Simulation summary

| compound | space group | system | theory | remark | result |
|---|---|---|---|---|---|
| the aqueous cleavage of the In-O bond of InF2(H2O)-OIn(OH)2(H2O) (a cluster model of In2O3) by OH⁻ | - | 3 further explicit waters, etchant at 1 mol/L, hydrolysis | PBE0-D3(BJ)/SMD//B3LYP-D4 | this method missed its lab check; includes the metal's uptake of water; the metal may hold too few waters; forms with a further bridge, which can be much lower, were left out | Gibbs energy of the reactant complex relative to the separated reactants (25 °C) -76.9 kJ/mol; Gibbs energy of the transition state relative to the separated reactants (In-O breaks, 25 °C) -41.0 kJ/mol; Gibbs energy of the product complex relative to the separated reactants (25 °C) -53.5 kJ/mol |
| initially clean NiAl(110) after adsorption of 4.3 I atoms per nm² | - | reaction HI(g) → I(surface) + 1/2 H2(g), periodic surface cell, 0.92 nm² in area | RPBE//r²SCAN+rVV10 | r2SCAN+rVV10 missed its lab check | mean reaction energy (from zero up to this coverage) -1.06 eV |
| gaseous BH2(PH3) | - | name: dihydrido(phosphine)boron | r²SCAN-D4//ωB97X-D3(BJ) | not checked against measurements | vertical ionization energy 7.18 eV; adiabatic ionization energy 6.96 eV; adiabatic electron affinity (the anion is rearranged) 2.68 eV; anion vertical detachment energy (the anion is rearranged) 3.13 eV |
| K interstitial in a-Nb2O5 | - | q = +1, average of the lowest-energy sites of the cells | r²SCAN | a learned potential made the glass | Bader charge of K 0.88 e; net spin moment 0 μB |
| CCHC(C)CHCCHC(ads) → CCHC(C)CHC(ads) + CHC(ads) on Ru(10-11) | - | - | rev-vdW-DF2 | not checked against measurements | reaction energy (each species adsorbed separately) -0.15 eV |
| HCl attack on a Si(OH)3-OSi(OH)3 cluster representing SiO2 with Si–O bond rupture in aqueous medium | - | associative mechanism, 3 additional explicit waters, preformed etchant complex at 1 mol/L | r²SCAN-D4/SMD//B3LYP-D4 | this method missed its lab check | Gibbs energy barrier at 25 °C (largest rise from the reactants or any minimum reached first) 92.8 kJ/mol; log10 of the Eyring rate per bond in s⁻¹ (25 °C, 1 mol/L of preassociated etchant) -3.5 |
| amorphous mixed oxide of indium, gallium and zinc in the atomic proportions 1:1:2 | - | O atom (bonded to 3 In and 1 Ga; 2.74 Å from the defect) at an O vacancy holding two H (charge 0; as two H on metals; the missing O was bonded to 3 In and 1 Zn; nearest metals In at 2.1 Å, Zn at 2.3 Å, In at 2.5 Å, In at 2.6 Å and Zn at 3.4 Å) | r²SCAN | not checked against measurements; a learned potential made the glass; includes a lasting rearrangement of the glass; with the core hole its sign may differ | initial-state O 1s binding-energy shift (relative to its element's mean in the defect-free film) 0.40 eV; initial-state O 1s binding-energy shift (relative to the same atom without the defect) -0.31 eV |
| Ge on P's site in free-standing monolayer phosphorene | - | - | rev-vdW-DF2 | such values missed their lab check | transition level above valence band (0/-1) 0.52 eV; transition level below conduction band (0/-1) 0.26 eV; transition level relative to the vacuum level (0/-1) -4.63 eV |
| a-In-Zn-O (cation ratio In:Zn = 2:1) | - | O atom (neighbours Zn at 2.05 Å (which has 4 O), In at 2.10 Å (5 O), In at 2.30 Å (6 O), In at 2.35 Å (6 O); 3.59 Å from the defect) at interstitial H (charge -1; as H on metal; nearest metals Zn at 1.6 Å, Zn at 1.7 Å, In at 3.0 Å, Zn at 3.3 Å and In at 3.4 Å) | HSE06 on r²SCAN geometries | such values missed their lab check; a learned potential made the glass; usually not the lowest form at this charge | quadrupole coupling C_Q of ¹⁷O -4.59 MHz; field-gradient asymmetry η 0.53 |
| EtOH adsorbed on bare RuO2(110) | - | non-dissociative adsorption, θ = 0.85 nm⁻² | r²SCAN+rVV10 in VASP | this method missed its lab check; may be in another magnetic state; the slab's magnetism is unchecked; the slab's magnetism is probably much exaggerated | adsorption energy (negative if bound) -0.81 eV |
| amorphous mixed oxide of indium, gallium and zinc in the atomic proportions 2:2:1 | - | O atom (bonded to 2 Ga and 1 Zn at 1.83 to 1.93 Å), defect-free, melt-quenched sample 6 | r²SCAN with semicore states | such values missed their lab check; a learned potential made the glass | quadrupole coupling C_Q of ¹⁷O 5.78 MHz |
| hydroxylated m-HfO2(-111) (2.3 terminal OH and 2.3 μ-OH per nm²) | - | band of the Hf-O stretch of OH bonded to two Hf (mixed with the skeletal bend at Hf bonded to three Cl and three O; one mode per cell) at the reacting site before the step O-H* + O-HfCl3* → (O)2HfCl2* + HCl (earlier: HfCl4 binds at O-H and loses Cl as HCl), computational cell 1.3 nm² in area | GGA-PBEsol | not checked against measurements; less sure, as it couples to atoms that were held | infrared intensity (per cell, field normal to the surface) 2.4 km/mol |
| β-Ga2O3 | C2/m | Fe on Ga's site, in its lowest form at each charge | r²SCAN | the spin is unsure; the supercell may bias an open shell's anisotropy; not checked against measurements | slope of the formation energy with tensile biaxial strain in the (001) plane (charge +1, Fermi level at the valence band top) 28 meV/%; slope of the formation energy with tensile strain under uniaxial stress along [100] (charge +1, Fermi level at the valence band top) 31 meV/% |
| bare anatase TiO2(101) | - | Cl atom (in Cl3MoO; bonded to Mo, and to Ti of the surface) of reacted MoOCl4 (split into Cl3MoO (on O and Ti) and Cl (on Ti)), coverage 0.86 per nm² | r²SCAN ΔSCF on r²SCAN+rVV10 geometries | its lab check passed, but had no case like this; other products may be lower | core-level Cl 2p3/2 binding energy (from the vacuum level of the adsorbate-free surface, calibrated to one measured line) 203.97 eV |
| perovskite BaTiO3 with 5 Zr for Ti in 8 formula units | - | one quasi-random cell, stress-free, space group Amm2 | r²SCAN+rVV10 | not checked against measurements; functionals give different space groups | share of O in the valence band edge 0.99; share of Ti in the conduction band edge 0.78; share of O in the conduction band edge 0.10; share of Zr in the conduction band edge 0.10 |
| solid W(C5H15N2Si)(NtBu)2Br (C5H15N2Si has SMILES CN(C)[N-][Si](C)(C)C) | - | molecular crystal, space group P21/c, 4 formula units per primitive cell, an ordered model of a disordered crystal | PBE0-D4//rev-vdW-DF2 | the same calculation in rev-vdW-DF2 missed its lab check on differences between like compounds | static sublimation energy (no vibrations) 105.4 kJ/mol; sublimation enthalpy at 298 K (estimated as the static energy minus 2RT) 100.5 kJ/mol; D4 dispersion part of the static sublimation energy 112.4 kJ/mol |
| NiSi | Pnma | Cr on Si's site | GGA-PBEsol | not checked against measurements | formation energy relative to that of Cr's most stable site (extreme Ni-rich limit, where a native defect costs no energy) 0.00 eV; formation energy relative to that of Cr's most stable site (extreme Si-rich limit, where a native defect costs no energy) 3.84 eV; formation energy relative to that of Cr's most stable site (chemical potentials midway between their two extremes) 1.78 eV |
| bare copper(111) | - | reaction BuPO3H2 → O2P(OH)Bu* + H* (by O-H scission; BuPO3H2 = butylphosphonic acid), 1.48 nm² of surface per supercell | optB88-vdW//r²SCAN+rVV10 | r2SCAN+rVV10 missed its lab check on barriers | activation barrier (from the adsorbed state) 0.73 eV; transition-state energy (relative to the separated reactants) -0.45 eV |
| TiN/o-Hf0.5Zr0.5O2/TiN stack in short circuit ((001)-oriented Pca2_1 film, Ti-terminated (111) electrodes) | - | 8 cation planes thick, ordered alloy, rock-salt TiN strained to fit the film, abrupt single-domain model, polarization counted from cubic fluorite, with 1 O removed for each outermost cation at its top interface | r²SCAN+rVV10 | not checked against measurements; a band edge is near the Fermi level in r2SCAN+rVV10, so carriers may spill into the film | difference between the polarities in the two interfaces' mean electron barrier (polarized up minus down) -0.31 eV |
| the reaction SiFN(CH3)2* → N(CH3)2* + SiF* on Ru/Si-terminated CsCl-type RuSi(110) | - | - | harmonic transition-state theory on rev-vdW-DF2 | this method missed its lab check on barriers | log10 of the forward rate constant in s⁻¹ (200 °C) 2.3; log10 of the forward rate constant in s⁻¹ (300 °C) 4.2; log10 of the forward rate constant in s⁻¹ (400 °C) 5.6; log10 of the backward rate constant in s⁻¹ (300 °C, per site at unit coverages) 11.2 |
| Mo((CH3)3CNH2)((CH3)3CN)N adsorbed on Mo/N-terminated β-Mo2N(001) | - | - | optB88-vdW//rev-vdW-DF2 | the same calculation in rev-vdW-DF2 missed its lab check | formation energy (against Mo(s), CH4(g), NH3(g) and H2(g)) 2.91 eV |
| gaseous Ir(C2H4) | - | name: (ethylene)iridium | ωB97M-V//ωB97X-D3(BJ) | - | change in the cation's energy on relaxing from the neutral's geometry -0.05 eV |
| fcc Ir | Fm-3m | Cr on Ir's site next to a vacancy of Ir, in the lowest form on its migration path | RPBE | a rival form or path lies close; the same calculation in PBEsol missed its lab check | relaxation volume -7.7 Å³ |
| 4H-SiC(11-20) with H on all other sites | - | reaction CH3* → CH3(g) (desorption of a radical) at a surface Si atom, adjacent C-H group, surface supercell of 1.07 nm² | rev-vdW-DF2//r²SCAN+rVV10 | not checked against measurements | desorption energy 3.72 eV |
| amorphous Al2O3 with 7.2 OH per nm² | - | 1-hexyne adsorbed, 1.11 nm² cell | HSE06-D3(BJ)//r²SCAN+rVV10 | not checked against measurements; includes a surface proton's move; one patch of a glass that a learned potential made; the slab has a lower form | molecular adsorption energy (negative if bound) -0.97 eV |
| single copper atom on the (111) face of palladium | - | - | GGA-PBEsol | - | distance to the nearest Pd atom (at its lowest site) 2.45 Å; height above the clean surface's outermost atom (at its lowest site) 1.81 Å; Bader charge (at its lowest site) 0.24 e; magnitude of its Hirshfeld spin moment (at its lowest site) 0.00 μB; energy in the hcp hollow less that in the fcc hollow 0.050 eV |
| wurtzite AlN with 25% Sc on the cation sublattice | - | (0001) film, -1% biaxial strain, one Al36Sc12N48 SQS, lowest-barrier unconstrained switching path found, 48 f.u. | r²SCAN+rVV10 | not checked against measurements | switching barrier 83.9 meV per formula unit |
| CuAl2 | I4/mcm | vacancy-assisted tin migration, replacing aluminum, with an aluminum-site vacancy as its partner | optB86b-vdW on r²SCAN geometries | not checked against measurements; an upper bound; activation energies built on it missed their lab check | migration barrier (within the (110) plane) 0.74 eV; upper bound on the migration barrier (in all three dimensions) 0.97 eV; top of the highest hop in which the guest moves (above the lowest guest-vacancy pair) 0.62 eV |
| wurtzite GaN with Zn on 8.33% of the cation sites and Ta on 4.17% of the cation sites | - | stress-free, one quasi-random Ga42Zn4Ta2N48 cell | r²SCAN+rVV10 | - | density 6.369 g/cm³; effective polar phonon frequency (perpendicular to c) 539 cm-1; effective polar phonon frequency (along c) 516 cm-1 |
| Ta(NH)I3* → TaNI3* + H* on the N-terminated ε-TaN(10-11) surface | - | - | harmonic transition-state theory on RPBE//rev-vdW-DF2 | a reactant or product has no intact minimum; further bonds break past the saddle | log10 of the backward rate constant in s⁻¹ (300 °C, per site at unit coverages) -8.7 |
| gaseous [BMe2Et]2 | - | - | PBE0-D3(BJ) | - | shortest B-C distance (centre to ligand) 1.567 Å; longest B-C distance (centre to ligand) 1.571 Å; intrinsic atomic orbital charge on the central B 0.39 e; Bader charge on the central B 2.00 e; distance between the two central atoms 3.860 Å |
| MoSi2 | - | ledge along [001] on the (110)-oriented surface, C11b structure, unreconstructed, one layer high, from the vicinal (310) surface with terraces 4.5 Å wide | RPBE on rescaled PBEsol geometries | the same calculation in r2SCAN+rVV10 missed its lab check | step formation energy per period 1197 meV; step formation energy per length 151.6 meV/Å |